{"formula": "a-HfO2 functionalized with OH at 6.7 groups/nm²", "case": "N atom (in C8H25N4Sn; bonded to 2 C and Sn; accepting an H bond from O) of reacted Sn(NMe2)4 (turned into C8H25N4Sn (with H from the slab, on Hf and O)), coverage 0.84 per nm²", "xc": "PBEsol ΔSCF on r2SCAN+rVV10 geometries", "remark": "not checked against measurements; one small patch, and a learned potential made the glass; other products may be lower", "N 1s core-level shift relative to N bonded to 2 C and Sn in gas-phase Sn(NMe2)4 [eV]": -0.61}
{"formula": "Cu", "sg": "Fm-3m", "case": "free-standing 0.76 nm thick (110) film, 6 atomic layers, with 5.5 F atoms/nm² adsorbed in an ordered layer on the top face", "xc": "PBEsol on rescaled r2SCAN geometries", "DOS at EF per conductor atom [states/(eV atom)]": 0.367}
{"formula": "amorphous oxide of In and Ga in the atomic ratio 2:1", "case": "In atom (bonded to 4 O and 1 H; to 5 O without the defect; 1.92 Å from the defect) at interstitial H (charge -1; as H on metal; nearest metals In at 1.9 Å, In at 1.9 Å, In at 2.8 Å, In at 3.0 Å and In at 3.3 Å)", "xc": "HSE06 on r2SCAN geometries", "remark": "such values missed their lab check, which had only other elements; a learned potential made the glass; usually not the lowest form at this charge; includes a lasting rearrangement of the glass", "C_Q (e²qQ/h) of ¹¹⁵In [MHz]": -152}
{"formula": "electron-impact cracking of CHFClBr gas to CHFBr⁺ + Cl + 2e⁻", "xc": "ωB97M-V//ωB97X-D3(BJ)", "thermochemical onset at 0 K [eV]": 11.71}
{"formula": "β-Si3N4(0001) with 6.0 OH and 6.0 NH per nm²", "case": "reaction OH* + Hacac → acac* + H2O (Hacac = acetylacetone (enol)), 1.50 nm² cell, gas at 10 Pa", "xc": "transition-state theory on ωB97M-V//r2SCAN+rVV10", "remark": "r2SCAN+rVV10 missed its lab check on sticking probabilities; the slab has a lower form", "log10 of net reaction events per site per second at 150 °C, disregarding competing reactions": -18.6, "log10 of net reaction events per site per second at 250 °C, disregarding competing reactions": -15.3, "log10 of net reaction events per site per second at 350 °C, disregarding competing reactions": -13.1, "log10 of net reaction events per site per second at 450 °C, disregarding competing reactions": -11.5}
{"formula": "the reaction H2* → 2 H* on Ru(0001) precovered with 1.3 (EtCp) per nm²", "case": "1.59 nm² cell", "xc": "harmonic transition-state theory on RPBE//rev-vdW-DF2", "log10(k_rev/s⁻¹) at 300 °C, per site at unit coverages": 10.9, "log₁₀ of the reaction probability per gas-surface collision at 300 °C, without blocking by the layer": -0.5}
{"formula": "amorphous oxide of In and Zn in the atomic ratio 1:1", "case": "O atom (neighbours Zn at 2.02 Å (which has 4 O), In at 2.11 Å (6 O), In at 2.14 Å (6 O), In at 2.19 Å (6 O)), defect-free, quenched sample 3, 1 eV broadening, energy scale calibrated to ZnO's measured peak", "xc": "r2SCAN with a full core hole", "remark": "such values missed their lab check; a learned potential made the glass", "O K-edge onset energy (σ = 0.25 Mb) [eV]": 531.66, "centroid energy of the O K-edge absorption spectrum between 528 and 548 eV [eV]": 538.34, "photon energy hν of the single maximum in the O K-edge photoabsorption cross-section [eV]": 537.8}
{"formula": "Si3N4 on the polar faces of Al0.25Ga0.75N", "case": "model's only N atom bonded to two Si, one Al and one H in the amorphous Si3N4 in a stack", "xc": "PBEsol on HSE06 geometries", "remark": "atoms' shifts narrowly missed their lab check; one small model of the interface; includes this model's interface dipole", "initial-state N 1s binding-energy shift (relative to the mean line inside the Al0.25Ga0.75N) [eV]": 0.67}
{"formula": "Si", "case": "nitrogen-vacancy complex (N_Si–V_Si), charge 0, spin 1/2, about Cs symmetry, nucleus: Si with 4 Si at 2.34 to 2.38 Å, 5.9 Å from the atom with the most spin, mean of 2 alike", "xc": "DD-PBE0 on HSE06 geometries", "remark": "the isotropic part lacks core polarization", "A_iso(²⁹Si) [MHz]": -18.3, "anisotropic ²⁹Si hyperfine constant b (A∥ = a + 2b) [MHz]": -3.66}
{"formula": "AlN(10-10), with one NH2 on each top Al and one H on each top N", "case": "surface N atom (bonded to 3 H and Al; donating an H bond to Cl, donating an H bond to N; 0.1 Å above the adsorbate-free surface's top heavy atom) beside reacted HCl (split into Cl (with no bond to the surface) and H (on N)), coverage 1.08 per nm²", "xc": "HSE06 ΔSCF on r2SCAN+rVV10 geometries", "remark": "its lab check passed, but had no case like this; other products may be lower", "nitrogen 1s ionisation energy referred to the adsorbate-free surface's vacuum level after calibration against a single measured line [eV]": 404.07, "N 1s core-level shift with respect to the substrate line [eV]": 3.13}
{"formula": "a-InGaZnO (In:Ga:Zn = 5:1:6)", "case": "O atom (bonded to 1 In, 1 Ga and 2 Zn; 2.82 Å from the defect) at an O vacancy (charge 0; the missing O was bonded to 1 In, 1 Ga and 1 Zn; nearest metals Zn at 1.5 Å, Ga at 1.7 Å, In at 2.7 Å, Zn at 3.2 Å and Zn at 3.4 Å)", "xc": "r²SCAN", "remark": "not checked against measurements; a learned potential made the glass; it may ionize in a larger cell; with the core hole its sign may differ", "O 1s binding energy shift in the initial-state approximation, relative to the O mean in the pristine film [eV]": 0.27, "change in the atom's initial-state O 1s binding energy on introducing the defect [eV]": 0.04}
{"formula": "Al–Gd co-doped polar o-phase HfO2 (Pca2_1) with Al on 3.12% and Gd on 3.12% of cation sites, compensated by vacancies on 1.56% of O sites", "case": "stress-free, one quasi-random Hf30AlGdO63 cell, uniform polarization reversal with the polar and spacer layers swapping roles", "xc": "r2SCAN+rVV10", "average relative displacement of anions and cations on polarization reversal [angstrom]": 0.520, "effective charge of an anion over its travel [e]": -1.93}
{"formula": "amorphous SiO2 with 4.1 OH per nm²", "case": "reaction [CH3O3S]* + MoCl5 → Cl* + [CH3O3S]MoCl4 at a full inhibitor layer of methanesulfonic acid (bound by MeSO3H + OH* → CH3SO3* + H2O; 3.4 per nm²), less one molecule per cell,, 1.45 nm² cell", "xc": "r2SCAN+rVV10", "remark": "not checked against measurements; one patch of a glass that a learned potential made; the slab has a lower form", "reaction energy with the products still adsorbed, referenced to the separated reactants [eV]": -0.27, "reaction energy from the separated reactants to the separated products [eV]": 0.31}
{"formula": "amorphous InGaZnO4 of low density (5.53 g/cm³)", "case": "Zn atom (neighbours O at 1.89, 1.97 and 2.02 Å; H at 1.65 Å; nearest metal Ga at 3.16 Å; 1.65 Å from the defect) at interstitial H (charge -1; as H on metal; nearest metals Zn at 1.7 Å, In at 1.9 Å, Ga at 3.1 Å, Ga at 3.4 Å and Zn at 3.4 Å)", "xc": "HSE06 on r2SCAN geometries", "remark": "such values missed their lab check; a learned potential made the glass; usually not the lowest form at this charge", "⁶⁷Zn quadrupole coupling constant (C_Q) [MHz]": 15.0, "EFG asymmetry parameter η": 0.73}
{"formula": "breaking of the Si–Br bond in SiH3-Br by aqueous HF2⁻", "case": "3 further explicit waters, etchant at 1 mol/L, associative path", "xc": "DLPNO-CCSD(T)/CBS//B3LYP-D4 plus ωB97M-V/SMD solvation", "remark": "this method missed its lab check; the change with temperature is unreliable; rough, as its top isn't a saddle", "log10 of the Eyring rate constant per bond (s⁻¹) at 80 °C and 1 M etchant": 7.3}
{"formula": "AlCl(NCO) → Al(NCO) + Cl (gas phase)", "xc": "ωB97M-V//ωB97X-D3(BJ)", "remark": "not checked against measurements", "D_0 [eV]": 2.90}
{"formula": "Pd adatom on freestanding pristine 1H-WSe2 monolayer, biaxially stretched by 4%", "case": "where it lands", "xc": "r2SCAN+rVV10", "remark": "this method missed its lab check", "normal distance to the central plane of the 2D layer [angstrom]": 2.80}
{"formula": "cuprite Cu2O", "case": "iron dopant on a copper site (Fe_Cu), with the pure elements as reservoirs", "xc": "HSE", "remark": "a hybrid suits this metal reservoir poorly; not checked against measurements", "formation energy with the Fermi level at midgap [eV]": -0.17, "lowest-formation-energy charge state at midgap [e]": 0.00, "formation energy at the VBM for charge state +1 [eV]": -1.16, "formation energy at the VBM for charge state 0 [eV]": -0.17}
{"formula": "the bcc W(110) / fcc Rh(111) junction", "case": "listed from the bottom up, matched at 5:6 surface cells, strained by up to 1.9%, each crystal's close-packed rows turned from the last one's by 19°", "xc": "PBEsol with spin–orbit coupling + Landauer transport", "remark": "the same calculation in r2SCAN missed its lab check; an idealized interface; a lower structure may exist", "area-specific resistance [fΩ m²]": 1.59, "electron reflection coefficient R (mean), bottom W side incidence [%]": 45.3, "⟨R⟩ for electrons impinging from the top Rh lead [%]": 81.7, "Landauer conductance per unit cross-sectional area [×10¹⁵ S/m²]": 0.3984}
{"formula": "reaction MoBr(CO)2⁺(g) → Mo(CO)2⁺(g) + Br(g)", "xc": "ωB97M-V//ωB97X-D3(BJ)", "remark": "not checked against measurements; a ground state's spin is unsure", "reaction energy for dissociation at 0 K [eV]": 2.67}
{"formula": "Mo(110), with half a layer of O in threefold hollows (2×1)", "case": "S atom (in SH; bonded to H, and to 3 Mo of the surface) of reacted H2S (split into SH (on Mo) and H (on Mo)), coverage 0.89 per nm²", "xc": "r2SCAN ΔSCF on r2SCAN+rVV10 geometries", "remark": "other products may be lower", "S 2p3/2 XPS peak position on a Fermi-referenced binding-energy scale calibrated with one measured line [eV]": 162.10}
{"formula": "amorphous Ga-Zn oxide (Ga:Zn = 5:1)", "case": "O atom (bonded to 4 Ga; 2.98 Å from the defect) at an O vacancy holding one H (charge -1; as H on metal; the missing O was bonded to 2 Ga and 1 Zn; nearest metals Ga at 1.2 Å, Ga at 1.8 Å, Zn at 2.5 Å, Ga at 3.3 Å and Ga at 3.3 Å)", "xc": "LAK on r2SCAN geometries", "remark": "such values missed their lab check; a learned potential made the glass; metals trap two of the electrons, and in HSE06 such forms are almost never as stable as charge +1", "¹⁷O quadrupolar coupling constant C_Q [MHz]": 2.07}
{"formula": "rutile TiO2", "case": "(100) film strained 25% of the way to the lattice of IrO2, space group P42nm", "xc": "GGA-PBEsol", "remark": "not checked against measurements", "wavenumber of the lowest-lying optic mode at the Brillouin-zone centre (24-atom cell, no LO–TO splitting) [cm-1]": 42, "Gamma-point frequency of the top optical branch (24-atom cell, nonanalytic term omitted) [cm-1]": 800}
{"formula": "Si0.5Ge0.5(100)-(2×1), with one Cl on each dimer atom", "case": "etch step Cl(g) → Cl (on its neighbour Si), with the surface's Ge-Si parted (the first reaction of Cl• near the Ge-Si dimer bond of (*Si)2(*SiCl)GeCl), at a site where one Si atom starts bonded to Cl at 2.04, Ge at 2.38, Ge at 2.39, Ge at 2.46 Å, 1.22 nm² cell", "xc": "rev-vdW-DF2//r2SCAN+rVV10", "remark": "not checked against measurements; a structure isn't fully relaxed; its electronic state is in doubt; one random arrangement of the alloy; without the halogen atom's spin-orbit coupling", "product energy with respect to the separated reactants [eV]": -1.86}